First-principles data

According to LDA, TiCl2 (titanium(II) chloride) (Fm-3m) has a largest on-site spin moment of 1.418 Bohr magnetons.